Simulation summary

| formula | space group | functional | average distance from the Pt site to its 2 nearest neighbors [Å] |
|---|---|---|---|
| PtPd$_5$C$_2$ | C2 | r2SCAN | 2.015 |